DFT results

With r2SCAN, we obtain for BiSbO$_3$ in C2/c, No. 15 a ΔE$_f$ of -1.3 eV atom⁻¹.